Computed values

CaAg2 [P6/mmm]; r2SCAN; density 6.07 g/cm³; cohesive energy 2.86 eV/atom; states at Fermi level 0.35 per eV per atom
scandium(III) selenite [P6_3/m]; r2SCAN+rVV10; formation energy -2.0 eV/atom [measured: Sc2(SeO3)3 (amorphous): formation enthalpy = -660.91 kcal/mol (298 K, solution calorimetry)]
VCrLiF6 [P-31c], transition: Curie; r2SCAN+U fit to orders, Monte Carlo; Curie temperature by the fit to orders 68 K
AgCuSe [Cmcm]; HSE06; calculated band gap 0.7 eV
beryllium diboride [Cmcm]; PBE; magnetic moment 0.0 μB/atom
NiMn2P3O9F3 [P-3m1]; r2SCAN+rVV10; formation energy -2.4 eV/atom
dipotassium hexabromoplatinate [P2_1/c]; PBE; density 4.18 g/cm³; energy above competing phases -75 meV/atom; cohesive energy 2.74 eV/atom [measured: K2PtBr6 (Fm-3m): density = 4.54 g/cm³]
CLYC (caesium lithium yttrium chloride); diffusion Monte Carlo on cohesion (with LDA's fixed nodes, against r2SCAN+rVV10); correction by diffusion Monte Carlo to the cohesive energy -0.01 eV per atom
silicon(IV) oxide [Imma]; HSE06; calculated band gap 7.2 eV [measured: SiO2 (hexagonal, P3121): band gap = 8.9 eV (direct)]
YIr2Ga3 [Cmmm]; r2SCAN; density 11.06 g/cm³; cohesive energy 5.13 eV/atom; states at Fermi level 0.40 per eV per atom
CoNiKF6 [P4/nmm]; r2SCAN+U; volume 13 Å³/atom
Fe3Na5O8 [P4_32_12]; r2SCAN+U; formation energy -1.7 eV/atom